Pd3Ag/Ru(0001) at −1% strain by VASP (RPBE) -> d-band centre -2.11 eV, lowest exchange energy with the second layer 1.51 eV, height of OH above the scaling line -0.03 eV, overpotential of oxygen reduction 0.755 V
Pd(111) at 150 °C with a lattice strain of +1% by VASP (RPBE) -> d-band centre -1.44 eV, lowest exchange energy with the second layer 0.00 eV, M-CO stretch of atop CO 443 cm⁻¹, desorption temperature 501 K
slab of platinum on iridium on palladium (111) subjected to −1.2 percent strain by VASP (RPBE) -> d-band centre -2.34 eV, lowest exchange energy with the second layer 0.23 eV, height of OH above the scaling line 0.07 eV, overpotential of oxygen reduction 0.625 V, overpotential of hydrogen evolution 0.16 V
Pt$_{3}$Sn/Pt(111) under +1.5% strain at 160 °C by VASP (RPBE) -> d-band centre -2.04 eV, lowest exchange energy with the second layer 0.23 eV, M-CO stretch of atop CO 493 cm⁻¹, desorption temperature 368 K, CO coverage 0.26 ML
Au$_{3}$Pd/Ir(111) under +0.8% strain at 90 °C by VASP (RPBE) -> d-band centre -3.32 eV, lowest exchange energy with the second layer 0.83 eV, M-CO stretch of atop CO 406 cm⁻¹, CO coverage 0.010 ML
Pd/Rh/Ir(111) surface by VASP (RPBE) -> d-band centre -1.92 eV, lowest exchange energy with the second layer 0.49 eV, height of OH above the scaling line 0.09 eV, overpotential of oxygen reduction 0.659 V
Ir/Rh(111) at +1.5% strain, 180 °C by our DFT code (PBE) -> d-band centre -2.22 eV, lowest exchange energy with the second layer -0.03 eV, CO adsorption energy -1.92 eV, M-CO stretch of atop CO 521 cm⁻¹, C-O stretch of atop CO 2045 cm⁻¹
Rh(111)-supported Rh$_{3}$Ni overlayer (strain −1%) by our DFT code (PBE) -> d-band centre -1.91 eV, lowest exchange energy with the second layer -0.14 eV, height of OH above the scaling line -0.03 eV, overpotential of oxygen reduction 1.41 V
stack of Au$_{3}$Pd on osmium on iridium (111) at 90 °C under a strain of +0.8% by RPBE -> d-band centre -3.73 eV, lowest exchange energy with the second layer 1.75 eV
Pt/Re/Rh(111) under +1% strain at 150 °C by our DFT code (PBE) -> d-band centre -3.13 eV, lowest exchange energy with the second layer 0.44 eV, CO adsorption energy -1.39 eV, M-CO stretch of atop CO 475 cm⁻¹, C-O stretch of atop CO 2067 cm⁻¹
Cu/Ir(111), 110 °C by VASP (RPBE) -> d-band centre -2.10 eV, lowest exchange energy with the second layer 0.69 eV, M-CO stretch of atop CO 399 cm⁻¹, CO coverage 0.007 ML
Au/Ir(111) under +2% strain by our DFT code (PBE) -> d-band centre -3.66 eV, lowest exchange energy with the second layer 1.49 eV, overpotential of oxygen reduction 0.802 V, dissolution potential 1.61 V
stack of Pd$_{3}$Pt on silver on palladium (111) at 0 °C under a strain of −0.5% by RPBE -> d-band centre -1.61 eV, lowest exchange energy with the second layer -0.08 eV, CO adsorption energy -1.50 eV
Pt/Ru(0001) surface by our DFT code (PBE) -> d-band centre -2.70 eV, lowest exchange energy with the second layer 0.61 eV, height of OH above the scaling line 0.04 eV, overpotential of oxygen reduction 0.691 V
Pd$_{3}$Cu/Pd(111) under +1.5% strain at 180 °C by VASP (RPBE) -> d-band centre -1.44 eV, lowest exchange energy with the second layer -0.18 eV, M-CO stretch of atop CO 444 cm⁻¹, desorption temperature 517 K
Pt/Pd/Ru(0001) surface by our DFT code (PBE) -> d-band centre -2.35 eV, lowest exchange energy with the second layer -0.04 eV, height of OH above the scaling line 0.41 eV, overpotential of oxygen reduction 0.388 V
Pd/Ir(111) under −2% strain by VASP (RPBE) -> d-band centre -2.10 eV, lowest exchange energy with the second layer 0.56 eV, height of OH above the scaling line 0.08 eV, overpotential of oxygen reduction 0.626 V
Rh/Re(0001) (ε = +1.5%, T = 180 °C) by VASP (RPBE) -> d-band centre -1.77 eV, lowest exchange energy with the second layer 0.62 eV, CO adsorption energy -1.29 eV, CO coverage 0.25 ML
Pt/Co/Ru(0001) at 200 °C by VASP (RPBE) -> d-band centre -2.42 eV, lowest exchange energy with the second layer 0.45 eV, C-O stretch of atop CO 2065 cm⁻¹, desorption temperature 169 K
Rh$_{3}$Cu/Ir(111) under −0.3% strain at 180 °C by RPBE -> d-band centre -1.71 eV, lowest exchange energy with the second layer 0.23 eV
stack of Cu$_{3}$Rh on rhodium on iridium (111) at 250 °C under a strain of +1% by our DFT code (PBE) -> d-band centre -2.07 eV, lowest exchange energy with the second layer 0.36 eV, CO adsorption energy -2.17 eV, M-CO stretch of atop CO 494 cm⁻¹, C-O stretch of atop CO 2010 cm⁻¹
Rh$_{3}$Ga/Rh(111) under −2% strain at 285 °C by our DFT code (PBE) -> d-band centre -1.91 eV, lowest exchange energy with the second layer 0.03 eV, CO adsorption energy -1.89 eV, C-O stretch of atop CO 2030 cm⁻¹
stack of Pt$_{3}$In on rhenium on palladium (111) at 150 °C under a strain of +1.2% by VASP (RPBE) -> d-band centre -2.56 eV, lowest exchange energy with the second layer 0.41 eV, CO adsorption energy -0.872 eV, M-CO stretch of atop CO 436 cm⁻¹, C-O stretch of atop CO 2048 cm⁻¹
Pt/Re/Ru(0001) under −1% strain at 170 °C by RPBE -> d-band centre -3.02 eV, lowest exchange energy with the second layer 0.23 eV, CO adsorption energy -0.872 eV
Au3Pd/Re(0001) at +0.8% strain, 90 °C by RPBE -> d-band centre -3.79 eV, lowest exchange energy with the second layer 0.47 eV
Rh3Ag/Ir(111) at +2% strain, 150 °C by our DFT code (PBE) -> d-band centre -1.77 eV, lowest exchange energy with the second layer 0.26 eV, CO adsorption energy -2.03 eV, C-O stretch of atop CO 2011 cm⁻¹
Pt3Sn/Ir/Pt(111) at −0.5% strain, 160 °C by RPBE -> d-band centre -2.68 eV, lowest exchange energy with the second layer 0.63 eV, CO adsorption energy -0.855 eV